First-principles data

ZnSnP$_2$(110) with a Ba$_3$SnO(110) overlayer was studied in r2SCAN+rVV10 (remark: this method failed a lab check: work of separation), where its W$_{sep}$ equals 1.27 J/m^2.
HfO$_2$(011) (Pbca) with a ZrS$_3$(001) overlayer was studied in r2SCAN+rVV10, where its W$_{sep}$ equals 0.45 J/m^2, its shortest film–substrate distance equals 2.85 Å and its interfacial dipole energy equals -0.68 eV.
CaF$_2$(110) with a Gd$_2$Sn$_2$O$_7$(110) overlayer was studied in r2SCAN+rVV10, where its W$_{sep}$ equals 1.13 J/m^2, its shortest film–substrate distance equals 2.18 Å and its interfacial dipole energy equals 0.68 eV.
Within r2SCAN+rVV10, Pd(001)/B-type pentoxide-type Nb$_2$O$_5$(100) (remark: this method failed a lab check: a work of adhesion's change between two substrates) is found to have a W$_{sep}$ of 1.21 J/m^2, a work of adhesion W$_{ad}$ (at most 2γ_metal) of 1.21 J/m^2 and a Young contact angle θ$_Y$ of 115 degrees.
Pm-3m MgAu(110) on F-43m AgI(110) was studied in r2SCAN+rVV10 (remark: this method failed a lab check: work of separation), where its W$_{sep}$ equals 0.84 J/m^2.
SrCu$_2$O$_2$(100) with a TiAl(101) overlayer was studied in r2SCAN+rVV10 (remark: this method failed a lab check: work of separation), where its W$_{sep}$ equals 2.07 J/m^2.
Within r2SCAN+rVV10, cubic GeTe(111) with a V$_6$C$_5$(0001) overlayer (remark: this method failed a lab check: work of separation) is found to have a W$_{sep}$ of 1.32 J/m^2.
Within r2SCAN+rVV10, Cu(111)/VSi-terminated A15-type V$_3$Si(001) is found to have a W$_{sep}$ of 3.65 J/m^2, a work of adhesion W$_{ad}$ (at most 2γ_metal) of 3.65 J/m^2, a Young contact angle θ$_Y$ of 14 degrees and a vertical distance across the interface of 2.05 Å.
Within r2SCAN+rVV10, CaAgP(10$\bar{1}$0) with an AlAs(111)A overlayer is found to have a W$_{sep}$ of 1.61 J/m^2, a shortest film–substrate distance of 2.33 Å and an interfacial dipole energy of 0.88 eV.
Within r2SCAN+rVV10, Ca$_2$PI(0001) with an Al$_4$C$_3$(0001) overlayer is found to have a W$_{sep}$ of 0.19 J/m^2, a shortest film–substrate distance of 3.31 Å and an interfacial dipole energy of 0.28 eV.
Within r2SCAN+rVV10, ferroelectric orthorhombic HfO$_2$(100) with a Bi$_2$Te$_2$S(0001) overlayer is found to have a W$_{sep}$ of 0.34 J/m^2, a shortest film–substrate distance of 3.20 Å and an interfacial dipole energy of -0.45 eV.
AlGaN$_2$(100) [wurtzite (11-20)] with a cubic LaAlO$_3$(100) overlayer was studied in r2SCAN+rVV10, where its W$_{sep}$ equals 3.03 J/m^2, its shortest film–substrate distance equals 1.84 Å and its interfacial dipole energy equals -1.50 eV.
KZnF$_3$(100) with a MoN(10$\bar{1}$0) overlayer was studied in r2SCAN+rVV10 (remark: this method failed a lab check: work of separation), where its W$_{sep}$ equals 1.67 J/m^2.
SrZn$_2$P$_2$(0001) with an AlF$_3$(01$\bar{1}$2) overlayer was studied in r2SCAN+rVV10, where its W$_{sep}$ equals 0.30 J/m^2, its shortest film–substrate distance equals 2.11 Å and its interfacial dipole energy equals -0.53 eV.
Within r2SCAN+rVV10, Tl(0001) on OsB2(210) (ruthenium diboride structure) is found to have a W$_{sep}$ of 1.51 J/m^2, a work of adhesion W$_{ad}$ (at most 2γ_metal) of 0.94 J/m^2, a Young contact angle θ$_Y$ of 0 degrees and a vertical distance across the interface of 1.77 Å.
ZnSiAs$_2$(100) with a MnPt(001) overlayer was studied in r2SCAN+rVV10 (remark: this method failed a lab check: work of separation), where its W$_{sep}$ equals 2.14 J/m^2.
Within r2SCAN+rVV10, CdP$_2$(100) with a Pd$_5$B$_2$(100) overlayer (remark: this method failed a lab check: work of separation) is found to have a W$_{sep}$ of 2.16 J/m^2.
AgAuF$_4$(100) with a SiS$_2$(010) overlayer was studied in r2SCAN+rVV10, where its W$_{sep}$ equals 0.28 J/m^2, its shortest film–substrate distance equals 2.81 Å and its interfacial dipole energy equals -0.86 eV.
Co$_2$FeAl(100) with a Sr$_2$Ru$_3$O$_{10}$(10$\bar{1}$) overlayer was studied in r2SCAN+rVV10, where its W$_{sep}$ equals 4.40 J/m^2, its shortest film–substrate distance equals 1.76 Å and its work function difference (Sr$_2$Ru$_3$O$_{10}$ minus Co$_2$FeAl) equals 1.26 eV.
TiIr$_3$(100) with a NdMg$_2$(100) overlayer was studied in r2SCAN+rVV10, where its W$_{sep}$ equals 3.95 J/m^2, its shortest film–substrate distance equals 2.63 Å and its work function difference (NdMg$_2$ minus TiIr$_3$) equals -2.02 eV.
Within r2SCAN+rVV10, Mg$_2$NF(001) with a CaMg$_2$As$_2$(10$\bar{1}$1) overlayer is found to have a W$_{sep}$ of 1.15 J/m^2, a shortest film–substrate distance of 2.12 Å and an interfacial dipole energy of 0.38 eV.
VN(100) with a cubic TaN(100) overlayer was studied in r2SCAN+rVV10, where its W$_{sep}$ equals 2.20 J/m^2, its shortest film–substrate distance equals 2.10 Å and its work function difference (TaN minus VN) equals -0.80 eV.
Within r2SCAN+rVV10, Al(111)/Sn-terminated orthorhombic perovskite-type SrSnO$_3$(010) (remark: this method failed its lab check) is found to have a W$_{sep}$ of 2.05 J/m^2, a work of adhesion W$_{ad}$ (at most 2γ_metal) of 2.05 J/m^2 and a Young contact angle θ$_Y$ of 6 degrees.
BaZnOS(011) with a hexagonal CdSe(11$\bar{2}$0) overlayer was studied in r2SCAN+rVV10, where its W$_{sep}$ equals 0.45 J/m^2, its shortest film–substrate distance equals 2.23 Å and its interfacial dipole energy equals 1.31 eV.